Q: What does DFT (r2SCAN) give for tetragonal TlCuZrN$_2$ (space group P-4m2) (constrained to the TlCuTiN$_2$ lattice)?
A: The calculated band gap is 0.17 eV.

Task: estimate the RPBE result for tetragonal LaFeZn$_2$ (space group P4/mmm) (remark: not the ground state).
Answer: calculated band gap 0.00 eV

Q: What does HSE03 give for hexagonal Sc$_2$GaAlO$_6$ (space group P-6m2)?
A: The calculated band gap is 4.72 eV.

Task: estimate the DFT (PBE) result for PbSnBi2 (space group P-6m2).
Answer: calculated band gap 0.00 eV

Experiment gives unstrained InSb (zincblende, F-43m) a band gap of 0.17 eV (300 K).
Task: estimate the LAK result for zinc-blende InSb (ε_[001] = +0.5%, uniaxial) (remark: doubtful: so small a gap may close between the k-points).
Answer: calculated band gap 0.03 eV

Task: estimate the SCAN result for cubic SnBi (space group Fm-3m).
Answer: calculated band gap 0.00 eV

Q: What does PBE0@PBE give for monoclinic ordered In$_{0.75}$Al$_{0.25}$N (space group Pm)?
A: The calculated band gap is 1.98 eV.

Task: estimate the HSE06@PBE result for cubic perovskite SrZrO$_3$.
Answer: calculated band gap 5.25 eV

Task: estimate the DFT (PBEsol) result for rhombohedral ordered Mg$_{0.5}$Cd$_{0.5}$Te (space group R3m).
Answer: calculated band gap 1.28 eV

Task: estimate the HSE06@PBE result for cubic double perovskite Sr$_2$AlSbO$_6$ (ε_[110] = +0.75%, uniaxial).
Answer: calculated band gap 3.58 eV

Task: estimate the HSE06@PBE result for an atomically thin sheet of Sb$_2$Se$_2$Te (in-plane ε$_{xx}$ = ε$_{yy}$ = +1.5%).
Answer: calculated band gap 0.96 eV

Q: What does HSE06@PBE give for orthorhombic Hf$_3$GeO$_8$ (space group Pmm2)?
A: The calculated band gap is 3.64 eV.